Computed values

Compound; Space group; System; Theory; Electronic DOS in a window of about ±0.2 eV centered on the Fermi energy [states/eV per atom]
Pd4Au3Sn; I4/mmm; -; r2SCAN+D3(BJ); 0.356
Sc3Se2S (001); Immm; 11.4 Å slab; r2SCAN+SOC; 0.487